Relaxed structures from a DFT study of interstitial O near the interface of amorphous ZrO2 on amorphous Al2O3

They can include metastable forms and reference structures, such as a clean host or a free molecule. Learned potentials proposed many of the starting structures, and made any amorphous part.

A periodic cell (Al104O317Zr80, charge +1, net moment 1 μB), relaxed in HSE06:
501
Lattice="11 11 0 -11 11 0 0 0 23.5601" pbc="T T T"
O 0.705 4.503 0.149
Al 3.286 7.131 0.077
O 0.708 15.507 0.126
Zr 0.023 6.546 0.173
Zr 0.011 17.532 0.2
Zr 1.123 20.477 0.327
Zr 1.084 9.454 0.388
Zr -6.387 13.219 0.43
Zr 4.613 13.239 0.446
O -1.401 3.078 0.514
O 3.741 5.412 0.55
O -3.907 7.224 0.509
O 7.002 7.206 0.49
O -8.699 11.155 0.515
O -1.397 14.065 0.523
O 3.848 16.355 0.511
O 2.286 11.132 0.586
Zr -2.899 12.787 0.805
Zr 8.103 12.798 0.793
Zr -2.967 8.87 1.047
Zr 7.945 8.863 1.027
Zr -6.548 9.989 1.046
Zr 4.42 9.988 1.038
O -1.109 19.157 1.022
O -0.928 8.254 1.064
O 1.634 7.559 1.269
O 4.346 7.766 1.431
O -2.471 10.926 1.415
O 8.508 10.932 1.376
O -6.665 7.711 1.45
O 1.367 18.635 1.452
O 0.856 1.949 1.647
O -3.575 4.962 1.606
O -3.583 15.959 1.578
O -4.723 9.75 1.734
O 6.245 9.791 1.735
O 0.835 12.914 1.678
Zr 5.353 5.772 1.877
Zr -5.633 5.713 1.955
O -6.662 12.013 1.987
O 4.33 12.051 2.005
O -6.02 14.629 2.001
O -0.784 5.829 2.117
O 4.988 14.639 2.063
O -0.814 16.736 2.081
Zr 0.001 3.808 2.163
Zr -0.033 14.774 2.169
O 0.588 20.948 2.252
O 0.712 9.814 2.376
O -7.82 9.801 2.624
O -4.052 12.613 2.603
O 6.948 12.641 2.577
O 3.283 9.85 2.705
Zr -8.989 11.583 2.744
Zr 2.045 11.569 2.777
Zr -0.361 19.16 2.941
O 1.608 15.294 3.05
O 1.599 4.31 3.091
Zr -0.343 8.049 3.073
O -2.521 8.927 3.11
O 8.481 8.98 3.083
Zr 2.988 7.897 3.238
Zr 2.967 18.864 3.234
O 6.689 6.704 3.332
Zr 7.407 10.789 3.336
Zr -2.692 5.33 3.406
O 3.947 6.11 3.37
O -4.338 6.666 3.404
Zr -3.587 10.757 3.357
Zr -2.694 16.346 3.361
O 3.917 17.078 3.39
O -1.508 3.574 3.568
Zr 5.169 13.335 3.628
Zr -5.849 13.373 3.603
O -1.514 14.574 3.601
O 1.269 7.062 3.883
O 1.21 18.065 3.954
O -7.737 12.569 4.09
O 3.261 12.591 4.121
O 6.983 14.947 4.246
O -4.044 14.953 4.212
O -2.023 11.664 4.287
O 8.986 11.67 4.273
O -1.554 17.974 4.311
O -1.603 6.946 4.395
O 6.119 9.65 4.449
O -4.889 9.629 4.49
O -10.054 11.727 4.455
O 0.968 11.695 4.491
Zr 2.669 4.974 4.609
Zr 2.694 15.848 4.576
O -6.588 14.901 4.704
Zr 7.508 7.969 4.839
O 4.44 14.862 4.759
O -0.025 20.037 4.827
Zr -3.529 7.944 4.902
O -0.067 8.949 4.963
Zr -2.686 13.502 5.044
Zr 8.356 13.491 5.033
O -7.514 8.401 5.076
O 3.49 8.373 5.125
O 6.446 12.519 5.182
O -4.598 12.567 5.225
O 1.808 3.393 5.647
Zr -0.609 10.808 5.551
Zr 10.372 10.803 5.56
O 1.742 14.353 5.643
O -2.437 9.516 5.742
O -3.45 17.025 5.693
O -3.465 6.001 5.776
O 8.581 9.497 5.759
Zr 0.16 18.167 5.79
Zr -8.699 12.389 5.942
Zr 2.327 12.388 5.992
Zr 5.885 15.726 6.041
Zr -5.135 15.754 5.971
O 1.598 5.928 6.147
Zr -0.109 7.145 6.092
Zr -6.227 9.461 6.148
Zr 4.811 9.451 6.107
O 1.75 16.87 6.114
O -0.961 1.922 6.291
O -0.784 5.153 6.288
O -6.882 11.416 6.296
O 4.167 11.418 6.292
O -0.986 12.942 6.273
O 4.155 5.889 6.441
O -0.727 16.441 6.471
O 4.28 16.922 6.54
O 6.449 8.3 6.556
O -3.24 3.449 6.717
O -4.516 8.348 6.661
O -3.204 14.573 6.685
O -9.714 10.842 6.767
O 1.285 10.872 6.814
Zr 0.743 4.111 7.211
O 4.93 14.232 7.234
O -6.103 14.289 7.19
Zr 0.759 15.161 7.238
Zr -5.279 12.431 7.429
Zr 5.809 12.371 7.412
O 1.091 19.044 7.376
O 1.112 8.103 7.45
Zr -2.457 5.226 7.565
Zr 2.891 6.902 7.615
Zr -3.206 9.739 7.591
O 9.955 10.433 7.616
O -1.084 10.489 7.615
O 7.804 11.735 7.619
O -3.23 11.844 7.621
Zr -2.515 16.372 7.553
O -1.535 7.243 7.701
Zr 7.863 9.497 7.669
Zr 2.95 17.87 7.692
O 1.608 2.321 7.898
O -7.243 8.744 7.948
O 5.831 10.313 7.945
O -5.195 10.379 7.922
O 1.613 13.359 7.924
O -2 18.553 7.905
O -4.508 5.227 8.036
O 3.761 8.732 7.95
O -4.585 16.32 7.959
Zr -1.436 12.643 8.248
Zr -1.463 1.562 8.253
O -0.974 3.717 8.43
O -0.941 14.739 8.41
Zr 0.762 20.827 8.435
O 1.556 5.469 8.526
Zr 0.723 9.873 8.474
O 1.633 16.439 8.532
O -6.999 12.013 8.91
O 3.953 11.982 8.87
Zr -5.902 15.243 9.017
Zr 5.147 15.172 9.061
O 6.732 7.875 9.153
O -4.841 13.447 9.214
O 6.173 13.331 9.255
O 4.08 6.095 9.447
O 0.049 0.751 9.516
O -2.63 9.239 9.466
Zr -6.678 10.053 9.543
Zr 4.281 10.087 9.456
O 0.034 11.769 9.519
O 4.147 17.032 9.468
O -2.37 5.573 9.594
O -2.36 16.576 9.577
O 8.489 9.559 9.678
O 3.214 3.655 9.762
O -8.794 10.414 9.796
O 2.189 10.383 9.847
Zr -8.743 12.764 9.762
Zr 2.265 12.805 9.788
O 3.248 14.63 9.809
Zr -1.512 7.431 9.925
O 5.839 8.379 9.97
Zr -1.584 18.503 9.967
O 0.086 19.688 10.04
O -2.025 2.155 10.132
O 0.07 8.718 10.069
O -2.027 13.197 10.119
O -5.224 8.527 10.17
O 2.335 18.402 10.279
O 2.251 7.377 10.43
Zr 2.079 5.313 10.455
Zr 2.192 16.339 10.49
O 0.817 3.712 10.648
Zr -1.389 4.044 10.631
Zr -1.365 15.088 10.614
O 5.832 10.851 10.721
O -5.154 10.976 10.686
O 0.85 14.77 10.653
O -0.325 6.059 11.101
Zr -6.503 7.291 11.096
Zr 5.665 12.84 11.148
Zr -5.404 12.914 11.089
O 5.641 14.981 11.091
O -5.4 15.083 11.057
O -0.392 17.103 11.115
Zr 4.376 7.164 11.18
Zr -3.702 9.629 11.182
O 3.833 9.063 11.35
Zr 7.425 9.798 11.347
O 3.747 12.565 11.446
Zr -0.75 0.881 11.45
O -7.332 9.128 11.452
Zr -0.79 11.887 11.459
O -7.307 12.616 11.454
O -2.531 7.864 11.593
Zr 1.584 8.982 11.573
O -2.608 18.92 11.636
Zr 1.567 19.945 11.563
O 1.321 12.472 11.744
O 1.295 1.45 11.754
O -2.743 11.333 11.908
O 8.235 11.463 12.004
O -2.736 15.48 12.134
O -2.733 4.459 12.154
O 3.243 5.861 12.233
O -4.808 6.553 12.185
O 6.162 6.592 12.199
O 3.27 16.93 12.208
O -0.807 2.741 12.275
Al -4.455 4.82 12.287
O -0.017 10.13 12.285
O -0.796 13.751 12.256
Al -4.451 15.851 12.263
O -0.056 21.125 12.294
Al 0.893 3.188 12.387
Al 0.904 14.205 12.37
Al -0.198 6.292 12.877
Al -8.261 12.225 12.921
Al 2.76 12.243 12.913
O -4.529 13.103 12.903
Al -0.22 17.295 12.877
O 1.153 7.477 13.05
O 6.476 13.12 12.981
O 1.149 18.471 13.008
Al -3.435 7.354 13.107
O -4.033 9.105 13.14
O 0.706 4.796 13.229
O 6.984 9.147 13.238
O 0.692 15.803 13.227
Al -3.466 18.377 13.153
O -8.893 10.483 13.41
O 2.152 10.466 13.362
Al -2.883 12.345 13.49
O 2.239 13.919 13.54
O 2.214 2.891 13.562
Al 8.137 12.406 13.59
O -1.873 6.33 13.683
O -1.895 17.34 13.692
Al 2.731 6.591 13.834
O -6.757 11.653 13.828
O -1.17 11.762 13.83
Al 2.766 17.598 13.816
O 4.251 11.666 13.853
O 9.833 11.771 13.888
Al 0.329 10.687 14.048
O -4.374 15.647 14.025
Al -2.575 4.591 14.147
O -4.359 4.653 14.051
O -7.442 8.202 14.14
O 3.586 8.189 14.095
Al -10.681 10.688 14.078
Al -2.587 15.572 14.126
Al -7.417 10.025 14.434
Al 3.592 10.024 14.433
Al -5.368 12.535 14.387
Al 5.622 12.552 14.448
O -2.351 13.835 14.427
O -2.323 2.869 14.495
O 4.383 5.874 14.666
O -3.963 11.465 14.684
O 4.397 16.893 14.661
Al -4.135 9.691 14.818
O 7.041 11.503 14.768
Al 1.523 15.085 14.848
Al 1.536 4.075 14.864
O -4.208 7.345 14.892
O 6.773 7.317 14.918
Al 6.852 9.736 14.9
O 0.86 1.194 15.111
Al -0.755 2.132 15.128
O 0.861 12.203 15.051
Al -0.782 13.131 15.07
Al 4.915 7.538 15.186
Al -6.081 7.562 15.183
O 1.952 5.822 15.276
Al -5.587 15.627 15.295
Al 5.419 15.652 15.308
O 1.957 16.828 15.258
O -5.805 9.505 15.421
O 5.171 9.506 15.443
O -0.176 9.655 15.388
O -0.198 20.643 15.409
O -0.152 3.838 15.516
O -5.762 13.829 15.538
O -0.176 14.836 15.491
O 5.218 13.865 15.562
O -2.763 9.188 15.813
O 8.216 9.18 15.866
O -2.569 5.233 15.973
O -7.938 10.781 15.964
O 3.025 10.768 15.95
O -2.578 16.21 15.967
Al -2.786 7.319 16.075
Al -2.803 18.305 16.095
O 2.402 3.178 16.183
Al -8.803 12.325 16.239
Al 2.174 12.325 16.223
O 2.371 14.179 16.174
O -1.013 7.094 16.379
O -1.03 18.082 16.394
Al -1.676 10.43 16.529
O -1.373 12.23 16.48
O 9.623 12.224 16.518
Al -0.766 5.195 16.622
Al 9.32 10.426 16.559
Al -0.775 16.183 16.619
Al 0.058 8.47 16.679
Al 0.042 19.458 16.698
O -6.659 7.386 16.846
O 4.327 7.375 16.849
Al 2.231 6.242 17.014
Al 2.223 17.241 16.998
O -5.163 15.881 17.056
O 5.849 15.907 17.064
Al -6.654 10.306 17.181
Al 4.326 10.31 17.171
O 1.621 7.921 17.343
Al -5.51 13.426 17.315
Al 5.483 13.436 17.324
O -5.728 11.753 17.428
O 5.253 11.764 17.367
O 1.613 18.915 17.354
Al -3.365 4.673 17.514
O -3.765 13.853 17.527
O 7.228 13.861 17.546
Al -3.375 15.661 17.505
O 0.69 5.511 17.565
O 0.685 16.509 17.564
O -3.629 7.162 17.666
Al -2.5 12.664 17.733
O -3.654 18.142 17.679
O -0.647 9.715 17.805
O -2.981 10.985 17.791
O 8.006 10.983 17.82
Al 8.487 12.664 17.755
O -0.657 20.7 17.829
O -8.554 12.532 17.948
O 2.438 12.532 17.934
Al 2.512 3.375 17.977
Al -5.369 7.632 17.988
Al 5.609 7.634 18.004
Al 2.507 14.373 17.966
O -1.453 4.369 18.108
O 3.166 5.174 18.082
O -1.446 15.366 18.111
O 3.162 16.18 18.067
O -5.449 9.358 18.194
O 5.538 9.365 18.187
O -8.026 10.058 18.409
O 2.968 10.072 18.4
Al 4.877 4.979 18.627
O -6.621 14.161 18.577
O 4.369 14.169 18.571
Al 4.868 15.988 18.617
Al 2.119 8.66 18.881
Al -4.096 10.238 18.885
Al 6.893 10.22 18.905
Al 2.117 19.651 18.892
O 1.129 3.544 19.142
O 1.14 14.548 19.144
Al 0.112 5.055 19.239
Al 0.115 16.045 19.242
O -1.888 2.048 19.326
O -3.406 5.123 19.261
O -5.697 6.588 19.34
O -1.898 13.047 19.315
O -3.413 16.103 19.252
O 5.289 6.582 19.355
Al -2.974 6.959 19.439
Al -0.331 10.377 19.421
Al -8.349 11.499 19.45
Al 2.645 11.506 19.448
Al -0.334 21.368 19.439
Al -3.009 17.931 19.461
O -1.247 6.821 19.654
O 7.643 8.82 19.693
O -3.309 8.852 19.674
O -1.278 17.826 19.69
Al -2.221 3.826 19.775
O 0.656 8.98 19.838
O -10.171 11.62 19.761
O 0.825 11.633 19.754
Al -2.22 14.82 19.769
O 0.653 19.967 19.853
O 1.114 6.224 20.191
O 3.019 7.918 20.173
O 1.089 17.211 20.246
O 3.011 18.909 20.199
O -4.322 11.416 20.266
O 6.658 11.409 20.272
Al 0.96 2.303 20.387
Al 0.957 13.31 20.397
O -5.693 15.425 20.44
O 5.292 15.432 20.431
O -8.286 12.998 20.468
O 2.712 13.006 20.465
Al 0.006 7.541 20.611
O -1.574 10.786 20.577
O 9.408 10.769 20.579
Al -7.059 14.211 20.581
Al 3.93 14.223 20.589
Al -0.016 18.541 20.635
O -0.785 4.222 20.748
Al -2.765 12.271 20.709
Al 8.223 12.266 20.703
O -0.776 15.198 20.741
O -7.285 10.634 20.768
O 3.701 10.635 20.766
Al 2.68 6.304 21.018
O -3.205 14.022 21.043
O 7.776 14.016 21.024
Al 2.664 17.305 21.046
Al -5.244 6.064 21.116
O -3.726 6.977 21.144
Al 5.686 6.067 21.171
O -3.767 17.945 21.174
O 2.961 4.523 21.357
Al -3.757 8.707 21.374
Al 7.196 8.681 21.39
Al -7.045 8.896 21.362
Al 3.923 8.881 21.386
Al -5.749 11.282 21.436
Al 5.227 11.284 21.445
O 2.944 15.531 21.381
O -5.973 13.212 21.597
O 5.018 13.227 21.602
O -5.348 9.366 21.654
O 5.62 9.366 21.689
Al -4.659 14.444 21.834
Al 6.339 14.449 21.834
O -6.629 6.938 21.899
O 4.297 6.948 21.936
O 0.424 2.406 22.099
O 0.422 13.394 22.112
O 0.044 8.048 22.317
Al -1.509 10.627 22.326
Al 9.461 10.618 22.334
O 0.08 19.049 22.342
O -4.583 5.065 22.535
O -2.571 12.01 22.491
O 8.418 12.017 22.48
Al -0.678 3.847 22.558
O -2.631 9.291 22.599
O 8.328 9.286 22.592
Al -0.681 14.842 22.556
O -4.647 16.045 22.577
O 1.934 6.344 22.675
O 2.016 17.391 22.772
O -1.616 16.483 22.943
O -1.599 5.492 22.963
Al 2.477 4.548 23.123
O -7.843 8.887 23.065
O 3.084 8.923 23.051
O 0.019 10.938 23.09
O 0.014 21.921 23.053
O -5.927 11.328 23.219
O 5.044 11.356 23.227
Al 2.486 15.539 23.151
O 2.754 2.779 23.443
Al 1.261 1.551 23.478
Al -3.269 5.678 23.529
Al 1.239 12.523 23.507
O -4.454 13.678 23.502
O 6.537 13.71 23.508
O 2.741 13.767 23.473
Al -3.289 16.684 23.506
Al 3.526 18.077 23.527

A periodic cell (Al104O317Zr80), relaxed in HSE06:
501
Lattice="11 11 0 -11 11 0 0 0 23.5601" pbc="T T T"
Al 3.294 7.156 0.103
O 0.729 15.509 0.134
O 0.716 4.522 0.157
Zr 0.03 6.566 0.165
Zr 0.008 17.524 0.255
Zr 1.172 20.503 0.273
Zr 1.114 9.467 0.391
Zr -6.362 13.226 0.415
Zr 4.65 13.236 0.41
O -1.395 3.086 0.53
O 6.936 7.217 0.531
O -3.901 7.261 0.472
O -8.643 11.174 0.505
O -1.373 14.055 0.53
O 3.874 16.361 0.51
O 3.757 5.447 0.575
O 2.318 11.133 0.588
Zr -2.876 12.777 0.785
Zr 8.136 12.757 0.801
O 8.778 10.849 0.944
O -0.914 8.281 1.053
Zr -2.961 8.909 1.051
Zr 7.92 8.905 1.06
Zr -6.528 9.998 1.055
Zr 4.473 10.009 1.086
O -1.218 19.026 1.105
O 1.643 7.571 1.282
O -2.443 10.924 1.389
O -6.661 7.723 1.453
O 4.367 7.805 1.461
O 1.329 18.693 1.45
O 0.893 1.974 1.631
O -3.57 5.004 1.583
O -3.59 15.994 1.577
O 0.878 12.909 1.671
O -4.712 9.783 1.758
O 6.31 9.914 1.821
Zr 5.386 5.831 1.884
Zr -5.626 5.717 1.954
O -6.66 12.023 1.983
O 4.337 12.06 1.987
O -6 14.64 1.98
O 5.02 14.628 2.036
Zr 0.03 3.826 2.148
O -0.775 5.86 2.105
O -0.822 16.619 2.064
Zr 0.003 14.75 2.196
O 0.589 21.02 2.212
O 0.743 9.826 2.382
O 6.991 12.523 2.542
O -4.043 12.607 2.543
O -7.813 9.81 2.639
O 3.315 9.865 2.744
Zr -8.929 11.626 2.722
Zr 2.079 11.579 2.776
Zr -0.358 19.317 2.936
O 1.616 4.326 3.105
Zr -0.34 8.072 3.054
O -2.516 8.939 3.106
O 8.488 9.08 3.114
O 1.624 15.319 3.105
Zr 3 7.924 3.299
Zr -2.651 16.336 3.337
Zr 2.97 18.878 3.257
Zr -2.67 5.365 3.368
O 3.965 6.142 3.39
O -4.34 6.685 3.384
Zr -3.597 10.781 3.419
O 3.912 17.081 3.388
O -4.27 17.707 3.421
O -1.473 3.649 3.564
Zr 5.219 13.309 3.57
Zr -5.798 13.388 3.565
O -1.493 14.556 3.613
Zr 7.368 10.758 3.665
O 1.257 7.094 3.914
O 1.166 18.231 3.948
O 9.118 11.831 4.078
O -7.689 12.589 4.092
O 3.312 12.571 4.125
O -1.932 11.687 4.17
O -4.038 14.905 4.203
O 6.99 14.935 4.181
O -1.559 17.966 4.231
O -1.593 6.963 4.375
O -9.996 11.769 4.441
O 6.013 9.478 4.492
O -4.929 9.555 4.456
O 0.997 11.718 4.484
Zr 2.709 4.968 4.617
Zr 2.762 15.829 4.62
O 4.497 14.822 4.732
O -6.559 14.898 4.697
Zr 7.593 7.921 4.939
Zr -3.52 7.953 4.871
O -0.189 20.1 4.877
O -0.092 8.961 4.962
Zr -2.664 13.456 4.982
Zr 8.387 13.54 4.965
O -7.521 8.368 5.118
O -4.493 12.382 5.066
O 6.539 12.401 5.072
O 3.448 8.353 5.204
O 8.306 9.979 5.545
Zr -0.601 10.825 5.523
Zr 10.373 10.946 5.479
O 1.858 3.392 5.67
O -3.452 5.999 5.714
O -2.506 9.641 5.667
O 1.807 14.338 5.675
O -3.406 16.939 5.74
Zr 0.076 18.182 5.774
Zr -8.637 12.398 5.947
Zr 2.356 12.362 5.988
Zr -5.128 15.738 5.977
Zr 5.917 15.713 6
O 1.638 5.92 6.147
Zr -0.058 7.151 6.053
Zr -6.197 9.448 6.138
O 1.71 16.878 6.066
Zr 4.814 9.41 6.183
O -0.993 1.977 6.259
O -0.756 5.184 6.291
O -6.832 11.409 6.281
O 4.179 11.392 6.311
O -1.011 12.896 6.265
O -0.741 16.359 6.421
O 4.194 5.875 6.47
O 4.233 16.861 6.473
O -4.484 8.325 6.649
O -3.254 3.503 6.656
O 6.558 8.33 6.669
O -3.296 14.399 6.685
O -9.7 10.873 6.753
O 1.293 10.857 6.793
O -1.769 19.03 6.823
Zr 0.772 4.132 7.218
O -6.102 14.235 7.18
O 4.929 14.244 7.218
Zr 0.769 15.159 7.218
O 1.13 8.085 7.443
O 1.086 19.055 7.352
Zr -2.452 5.266 7.528
O 9.925 10.537 7.543
Zr -5.247 12.404 7.469
Zr 5.737 12.391 7.528
Zr -3.18 9.701 7.578
Zr 7.856 9.738 7.566
O -1.068 10.449 7.586
Zr -2.5 16.107 7.566
Zr 2.922 17.881 7.609
Zr 2.906 6.893 7.656
O -1.573 7.3 7.652
O -3.22 11.794 7.688
O 7.77 11.851 7.715
O 1.567 2.317 7.916
O -7.23 8.718 7.934
O -5.182 10.343 7.916
O 1.582 13.329 7.937
O -2.002 18.179 7.934
O -4.514 5.275 7.985
O 3.796 8.706 7.997
O 5.841 10.332 7.958
O -4.552 16.237 7.976
Zr -1.43 1.63 8.259
Zr -1.42 12.584 8.254
O -0.965 3.749 8.416
O -0.959 14.698 8.381
Zr 0.725 20.847 8.39
O 1.591 5.449 8.532
Zr 0.752 9.858 8.462
O 1.625 16.455 8.503
O -7.007 11.989 8.883
O 4.01 11.991 8.9
Zr -5.901 15.206 9.023
Zr 5.142 15.238 9.035
O -4.841 13.407 9.236
O 6.17 13.423 9.268
O 4.115 6.045 9.45
O 4.128 17.068 9.448
O 0.005 0.722 9.518
O -2.623 9.256 9.481
O 8.402 9.339 9.53
Zr -6.688 10.035 9.523
O 0.01 11.713 9.529
O -2.37 5.592 9.559
Zr 4.329 10.027 9.56
O -2.369 16.531 9.595
O 3.227 3.616 9.767
O -8.818 10.395 9.752
O 2.211 10.419 9.804
Zr -8.75 12.751 9.765
Zr 2.279 12.772 9.779
O 3.255 14.633 9.759
Zr -1.523 7.446 9.919
O 0.075 8.704 10.047
Zr -1.564 18.445 10.049
O 0.055 19.677 9.997
O -2.026 2.193 10.12
O -2.014 13.187 10.118
O -5.231 8.515 10.174
O 5.784 8.514 10.204
O 2.304 7.391 10.316
O 2.297 18.39 10.32
Zr 2.168 5.327 10.48
Zr 2.208 16.328 10.465
Zr -1.376 4.073 10.624
O 0.835 3.751 10.65
O -5.166 10.963 10.671
O 5.817 10.976 10.712
O 0.848 14.783 10.663
Zr -1.377 15.059 10.652
O -0.363 6.082 11.106
Zr -6.522 7.298 11.104
Zr 4.483 7.273 11.098
Zr -5.403 12.892 11.123
Zr 5.614 12.915 11.149
O -5.386 15.043 11.065
O 5.609 15.063 11.08
Zr -3.711 9.631 11.182
Zr 7.278 9.656 11.205
O -0.404 17.091 11.163
O -7.346 9.139 11.432
Zr -0.807 0.861 11.46
O 3.668 9.114 11.457
Zr -0.793 11.865 11.472
O -7.308 12.578 11.45
O 3.706 12.622 11.467
Zr 1.553 19.942 11.545
O -2.542 7.87 11.592
Zr 1.569 8.941 11.575
O 1.288 1.445 11.737
O 1.304 12.467 11.738
O -2.572 18.889 11.665
O -2.764 11.345 11.918
O 8.221 11.367 11.937
O -2.741 4.48 12.136
O 3.262 5.909 12.21
O -4.822 6.585 12.2
O 6.174 6.563 12.213
O -2.739 15.462 12.157
O 3.259 16.907 12.205
O -0.814 2.741 12.253
Al -4.459 4.856 12.28
O -0.029 10.124 12.29
O -0.796 13.742 12.27
Al -4.46 15.832 12.279
O -0.049 21.104 12.282
Al 0.887 3.186 12.366
Al 0.904 14.202 12.377
Al -0.212 6.286 12.875
Al -8.277 12.217 12.918
Al 2.737 12.235 12.924
O -4.539 13.1 12.934
Al -0.216 17.289 12.922
O 1.146 7.464 13.021
O 6.469 13.12 12.958
O 1.146 18.47 13.026
Al -3.435 7.367 13.112
O -4.03 9.117 13.147
O 0.686 4.789 13.224
O 6.94 9.123 13.183
Al -3.479 18.366 13.163
O 0.684 15.792 13.256
O -8.897 10.473 13.407
O 2.117 10.487 13.403
O 2.208 2.892 13.545
Al -2.89 12.342 13.51
Al 8.115 12.35 13.522
O 2.218 13.904 13.56
O -1.884 6.333 13.687
O -1.897 17.329 13.719
Al 2.761 6.587 13.815
O -6.77 11.655 13.841
O 4.244 11.659 13.84
O -1.176 11.756 13.842
O 9.829 11.755 13.839
Al 2.756 17.59 13.813
O -4.366 4.652 14.04
O -4.374 15.64 14.044
Al -2.582 4.571 14.13
O -7.435 8.193 14.121
O 3.551 8.196 14.148
Al 0.325 10.686 14.06
Al -2.589 15.569 14.149
Al 0.312 21.668 14.067
O -2.344 2.837 14.444
Al -7.427 10.019 14.436
Al 3.576 10.025 14.437
Al -5.382 12.53 14.416
Al 5.624 12.537 14.429
O -2.352 13.831 14.443
O 4.39 5.883 14.669
O -3.971 11.464 14.706
O 7.034 11.475 14.725
O 4.389 16.882 14.66
Al 1.52 4.07 14.849
Al -4.145 9.691 14.826
O -4.215 7.345 14.891
O 6.771 7.332 14.924
Al 6.85 9.708 14.855
Al 1.514 15.083 14.863
O 0.846 1.188 15.088
Al -0.779 2.119 15.088
O 0.845 12.203 15.084
Al -0.785 13.129 15.087
Al -6.085 7.553 15.177
Al 4.901 7.553 15.2
O 1.955 5.814 15.255
Al -5.591 15.633 15.305
Al 5.414 15.638 15.299
O 1.951 16.832 15.269
O -5.817 9.502 15.421
O 5.174 9.506 15.441
O -0.185 9.646 15.392
O -0.199 20.648 15.429
O -0.174 3.827 15.496
O -5.776 13.839 15.548
O -0.181 14.835 15.518
O 5.229 13.848 15.554
O -2.768 9.184 15.812
O 8.215 9.181 15.85
O -2.574 5.218 15.962
O -7.965 10.763 15.967
O 3.037 10.786 15.958
O -2.58 16.21 15.982
Al -2.789 7.315 16.066
Al -2.802 18.311 16.099
O 2.376 3.168 16.176
Al -8.829 12.314 16.236
Al 2.172 12.331 16.235
O 2.375 14.184 16.184
O -1.019 7.086 16.377
O -1.033 18.089 16.414
Al -1.683 10.425 16.531
O -1.388 12.224 16.485
O 9.607 12.215 16.483
Al -0.772 5.183 16.61
Al 9.317 10.418 16.57
Al -0.777 16.187 16.639
Al 0.051 8.463 16.683
Al 0.035 19.469 16.73
O -6.662 7.386 16.841
O 4.323 7.37 16.861
Al 2.228 6.237 16.997
Al 2.219 17.249 17.01
O -5.168 15.881 17.066
O 5.846 15.898 17.055
Al -6.672 10.303 17.185
Al 4.335 10.312 17.169
O 1.618 7.917 17.34
Al -5.522 13.43 17.32
Al 5.49 13.431 17.322
O -5.75 11.758 17.394
O 5.266 11.759 17.385
O 1.607 18.921 17.375
Al -3.37 4.666 17.501
O -3.774 13.853 17.538
O 7.237 13.856 17.548
Al -3.381 15.665 17.517
O 0.686 5.505 17.552
O 0.682 16.522 17.585
O -3.633 7.17 17.655
Al -2.514 12.657 17.737
Al 8.501 12.66 17.746
O -3.654 18.132 17.68
O -0.653 9.713 17.806
O -2.994 10.978 17.79
O 8.008 10.983 17.819
O -8.574 12.527 17.946
O 2.436 12.537 17.944
O -0.665 20.711 17.866
Al 2.498 3.37 17.97
Al -5.371 7.637 17.98
Al 5.61 7.627 18.009
Al 2.512 14.377 17.977
O -1.451 4.356 18.095
O 3.159 5.166 18.065
O -1.447 15.37 18.125
O 3.162 16.187 18.075
O -5.456 9.363 18.198
O 5.537 9.357 18.183
O -8.036 10.058 18.423
O 2.974 10.074 18.401
Al 4.862 4.976 18.629
O -6.635 14.157 18.579
O 4.372 14.169 18.561
Al 4.869 15.988 18.614
Al 2.13 8.658 18.875
Al -4.093 10.223 18.894
Al 6.889 10.218 18.895
Al 2.095 19.66 18.916
O 1.123 3.547 19.142
O -3.399 5.131 19.239
Al 0.109 5.06 19.235
O 1.144 14.56 19.156
O -1.84 2.021 19.309
O -5.689 6.592 19.332
O -1.888 13.04 19.308
O -3.411 16.104 19.262
Al 0.113 16.06 19.267
O 5.277 6.577 19.358
Al -2.967 6.954 19.425
Al -0.32 10.38 19.416
Al -8.365 11.502 19.456
Al 2.653 11.507 19.454
Al -3.001 17.93 19.465
Al -0.373 21.366 19.52
O -1.236 6.815 19.635
Al -2.218 3.813 19.747
O -3.302 8.841 19.673
O 7.651 8.815 19.671
O -1.271 17.821 19.717
O 0.663 8.979 19.826
O -10.182 11.616 19.775
O 0.833 11.636 19.763
Al -2.215 14.815 19.771
O 0.641 19.965 19.893
O 1.119 6.22 20.195
O 3.019 7.924 20.18
O 3.011 18.911 20.205
O -4.318 11.415 20.258
O 6.658 11.403 20.256
O 1.081 17.218 20.285
Al 0.942 2.303 20.385
Al 0.965 13.316 20.402
O -5.699 15.422 20.438
O 5.287 15.437 20.418
O -8.297 13.002 20.47
O 2.723 13.013 20.465
Al 0.011 7.542 20.599
O -1.567 10.777 20.567
Al -7.07 14.213 20.59
Al 3.937 14.231 20.6
O -0.8 4.22 20.744
O 9.404 10.758 20.701
Al 8.248 12.241 20.68
Al -2.757 12.265 20.698
Al -0.028 18.547 20.689
O -7.279 10.64 20.771
O 3.7 10.642 20.775
O -0.777 15.191 20.753
O 7.733 14.002 20.923
Al 2.684 6.315 21.03
O -3.216 14.011 21.02
Al -5.233 6.058 21.102
O -3.709 6.966 21.139
Al 2.666 17.312 21.062
Al 5.684 6.07 21.168
O -3.77 17.948 21.17
O 2.968 4.536 21.369
Al -3.741 8.695 21.379
Al 7.208 8.688 21.371
Al -7.027 8.898 21.351
Al 3.928 8.883 21.394
Al -5.739 11.282 21.434
Al 5.245 11.268 21.437
O 2.951 15.54 21.389
O -5.332 9.365 21.637
O -5.975 13.213 21.598
O 5.021 13.234 21.622
O 5.626 9.365 21.657
Al 6.367 14.436 21.833
Al -4.654 14.45 21.825
O -6.611 6.942 21.893
O 4.302 6.956 21.94
O 0.439 2.44 22.103
O 0.444 13.403 22.118
O 0.049 8.052 22.302
Al -1.485 10.625 22.317
O 8.384 12.127 22.438
O 0.089 19.058 22.402
O -4.569 5.059 22.515
O -2.544 12.012 22.471
Al -0.675 3.854 22.563
O 8.307 9.234 22.594
O -2.614 9.296 22.591
Al 9.373 10.677 22.573
Al -0.668 14.849 22.574
O -4.638 16.053 22.567
O 1.947 6.361 22.689
O 2.037 17.402 22.794
O -1.617 16.492 22.949
O -1.59 5.501 22.958
O -10.913 10.954 23.006
Al 2.497 4.568 23.14
O -7.817 8.897 23.056
O 3.104 8.931 23.064
O 0.05 10.939 23.075
O -5.891 11.323 23.22
O 5.081 11.338 23.226
Al 2.501 15.548 23.158
O 2.78 2.799 23.442
Al 1.272 1.545 23.457
Al -3.267 5.712 23.5
Al 1.272 12.527 23.5
O -4.434 13.683 23.482
O 6.576 13.718 23.511
O 2.77 13.774 23.469
Al -3.296 16.727 23.499
Al 3.556 18.084 23.521
